## Y2AlSn2 (space group Immm)
r2SCAN meta-GGA results
mean Bader basin volume (Y): 18.0 Å³
mean Bader basin volume (Al): 21.0 Å³
mean Bader basin volume (Sn): 35.0 Å³

## Er2Ni3B6 (space group Cmmm)
r2SCAN meta-GGA results
mean Bader basin volume (Er): 13.0 Å³
mean Bader basin volume (Ni): 11.2 Å³
mean Bader basin volume (B): 8.9 Å³

## RbCr2F12 (space group P1)
r2SCAN+U+rVV10 results
mean Bader basin volume (Rb): 23.5 Å³
mean Bader basin volume (Cr): 5.5 Å³
mean Bader basin volume (F): 13.7 Å³

## CuPdO2 (space group Pmmm)
r2SCAN+U results
mean Bader basin volume (Cu): 11.0 Å³
mean Bader basin volume (Pd): 14.9 Å³
mean Bader basin volume (O): 10.5 Å³